Ag₇Po₆ (Pmm2)
functional: DFT-r2SCAN
modulus of rigidity (G): 9 GPa
elastic modulus: 25 GPa